Simulation summary

Calculations on N_O in α-beryllium oxide with HSE06 (remark: a charge may not be stable; the host's gap may be too narrow; not checked against measurements) yield a (+/2+) thermodynamic transition level above the valence band edge of 1.05 eV, a (+/2+) thermodynamic transition level below the conduction band edge of 8.52 eV, a (0/+) thermodynamic transition level above the valence band edge of 1.27 eV and a (0/+) thermodynamic transition level below the conduction band edge of 8.29 eV.